Q: What does DFT (PBE) give for Li2CdSiO4 (C2221) (+1.5% uniaxial strain along [001], other dimensions held)?
A: The mean electron effective mass is 0.48 electron masses.

Q: What does DFT (PBE) give for OII-hafnium(IV) oxide (P = 1.5 GPa)?
A: The static dielectric constant is 27.6.
When HfO2 (phase not stated) at ambient pressure is measured, the static permittivity is 25 (bulk value).

Q: What does DFT (PBE) give for Ba2SnTiO6 (No. 225)?
A: The lattice constant a is 8.192 Å, the density is 6.490 g/cm³ and the mean distance to the nearest neighbour is 2.186 Å.

Q: What does DFT (PBE) give for CsRbMg2Cl6 (No. 187) (-3% (0001) biaxial strain)?
A: The lattice constant a is 7.116 Å, the lattice constant c is 6.274 Å, the density is 2.895 g/cm³, the mean distance to the nearest neighbour is 2.719 Å, the shortest distance from Cl to its first shell of neighbours is 2.508 Å and the longest distance from Cl to its first shell of neighbours is 2.510 Å.

Q: What does DFT (PBEsol) give for Al6N3PAs2 (No. 8) (-4.5% axial strain in the [001] direction)?
A: The longest distance from N to its first shell of neighbours is 2.043 Å and the mean transverse strain is 1.466 %.

Q: What does DFT (PBEsol) give for Sn3GeSi2N8 (Pm) (+2.4% biaxial strain in the (001) plane, other dimensions held)?
A: The mean distance to the nearest neighbour is 1.861 Å, the shortest distance from Sn to its first shell of neighbours is 2.006 Å and the longest distance from Sn to its first shell of neighbours is 2.122 Å.

Task: estimate the MACE-MPA-0 (machine-learned potential) result for Ga3P2As (No. 156).
Answer: formation energy -0.40 eV per atom

Task: estimate the DFT (PBEsol) result for LuTlTe2 (No. 140).
Answer: lowest optical phonon at the zone centre (negative if imaginary) 27.97 cm⁻¹